formula; space group; case; functional; remark; In 3d binding energy shift with respect to the corresponding site in the pristine bulk [eV]; In 3d BE shift referenced to the mean over In sites in the pristine host [eV]
ZnGaInO4; P2/m; rhenium atom occupying a gallium lattice site, Ga and Zn ordered in rows, charge +4, atom: In with 6 O at 2.12 to 2.53 Å, 3.8 Å from the defect; PBEsol ΔSCF on r2SCAN geometries; such values missed their lab check, which had only other elements; 1.23; 1.21